[HSE06] Si dangling bond (backed by three Si) near the interface of SiO2 on Si(001) under 1.5% biaxial compression, at a depth of 0.9 Å in the Si from interface 2 (remark: one site in one model; this method failed its lab check): transition level above valence band of Si (0/-1) = 0.80 eV, transition level below conduction band of Si (0/-1) = 0.15 eV, transition level above valence band of amorphous SiO2 (0/-1) = 4.98 eV, transition level below conduction band of amorphous SiO2 (0/-1) = 2.50 eV
[HSE06] Si4O5N2 layer on Si(001), Si dangling bond (backed by three Si, a model of the Pb1 centre) near the interface, at a depth of 1.1 Å in the Si from interface 2 (remark: one site in one model; this method failed its lab check): transition level above valence band of Si (+1/0) = 0.13 eV, transition level below conduction band of Si (+1/0) = 1.00 eV, transition level above valence band of amorphous Si4O5N2 (+1/0) = 2.34 eV, transition level below conduction band of amorphous Si4O5N2 (+1/0) = 3.67 eV, transition level above valence band of Si (0/-1) = 1.13 eV, transition level below conduction band of Si (0/-1) = 0.00 eV